First-principles data

CuCl(110) surface, reaction Cu* + Cl* + Hacac(g) → Cu(acac)* + HCl(g) at a top Cu atom (originally bonded to 3 Cl), 1.60 nm² cell
functional: HSE06-D3(BJ)//r2SCAN+rVV10
remark: not checked against measurements; the whole slab distorted, so it may not be the real surface
reaction energy of the ligand's uptake: 0.88 eV

β-PbF2 (111) surface, reaction Pb(HCOO)* + F* + HCOOH(g) → Pb(HCOO)2* + HF(g) at a top Pb atom (originally bonded to 7 F), 1.35 nm² cell
functional: RPBE//r2SCAN+rVV10
remark: not checked against measurements; may include a rearrangement of the surface
reaction energy of the ligand's uptake: 0.97 eV

fluorinated monoclinic HfO2(-111), with 18.3 F per nm², reaction Hf* + F* + Ga(NMe2)3(g) → Hf(NMe2)* + GaF(NMe2)2(g) at a top Hf atom (originally bonded to 6 F; already out on the surface, 6.3 Å from its lattice site), in a rebuilt form of the surface, 1.31 nm² cell
functional: r2SCAN+rVV10
remark: not checked against measurements; includes a rearrangement of the surface; the surface has many rebuilt forms, and lower ones may exist; the surface is metastable, as it has a lower form
reaction energy of the ligand's uptake: 0.01 eV

(11-20) face of alpha-AlF3, reaction Al* + F* + SiBr4(g) → AlBr* + SiFBr3(g) at a top Al atom (originally bonded to 5 F), 1.39 nm² cell
functional: rev-vdW-DF2//r2SCAN+rVV10
remark: not checked against measurements
reaction energy of the ligand's uptake: -0.19 eV

fluorinated bixbyite Y2O3(111), with 3.1 F per nm², reaction Y(NMe2)2* + F* + HNMe2(g) → Y(NMe2)3* + HF(g) at a top Y atom (originally bonded to 3 O and 3 F), 1.94 nm² cell
functional: rev-vdW-DF2//r2SCAN+rVV10
remark: not checked against measurements; a state may be metastable
reaction energy of the ligand's uptake: 2.32 eV

YF3(010) surface, reaction YI2* + F* + HI(g) → YI3* + HF(g) at a top Y atom (originally bonded to 8 F), 1.66 nm² cell
functional: HSE06-D3(BJ)//r2SCAN+rVV10
remark: not checked against measurements
reaction energy of the ligand's uptake: -0.02 eV

fluorinated rutile SnO2(110), with 9.3 F per nm², reaction Sn(Me2amd)* + F* + H(Me2amd)(g) → Sn(Me2amd)2* + HF(g) (Me2amd = N,N'-dimethylacetamidinate) at a top Sn atom (originally bonded to 5 O and 1 F), 1.29 nm² cell
functional: HSE06-D3(BJ)//r2SCAN+rVV10
remark: not checked against measurements; a state may be metastable; sensitive to the slab's thickness
reaction energy of the ligand's uptake: 0.66 eV